[r2SCAN meta-GGA] a-InGaZnO4 (cooling rate 3 K/ps), O atom (bonded to 2 Ga and 1 Zn; 2.83 Å from the defect) at an O vacancy holding one H (charge -1; as H on metal; the missing O was bonded to 1 Ga and 3 Zn; nearest metals Zn at 2.0 Å, Ga at 2.0 Å, In at 2.1 Å, Zn at 2.8 Å and Ga at 2.9 Å) (remark: not checked against measurements; a learned potential made the glass; metals trap two of the electrons, and in HSE06 such forms are almost never as stable as charge +1; without the cell's charged background, about 0.2 eV higher per unit of positive charge; with the core hole its sign may differ): O 1s XPS binding energy shift (initial-state approximation) referenced to the mean of all O sites in the defect-free film = 0.24 eV, initial-state O 1s core-level binding energy shift relative to the same atom in the defect-free structure = 0.20 eV
[r2SCAN meta-GGA] a-In–Ga–Zn–O with cation ratio In:Ga:Zn = 2:1:1, O atom (bonded to 2 In and 1 Zn; 3.46 Å from the defect) at interstitial H (charge -1; as a hydroxyl; nearest metals Zn at 2.5 Å, Ga at 2.8 Å, In at 2.8 Å, In at 3.0 Å and In at 3.0 Å) (remark: not checked against measurements; a learned potential made the glass; it may ionize in a larger cell; metals trap two of the electrons, and in HSE06 such forms are almost never as stable as charge +1; without the cell's charged background, about 0.2 eV higher per unit of positive charge; with the core hole its sign may differ): O 1s XPS binding energy shift (initial-state approximation) referenced to the mean of all O sites in the defect-free film = -0.21 eV, initial-state O 1s core-level binding energy shift relative to the same atom in the defect-free structure = 0.03 eV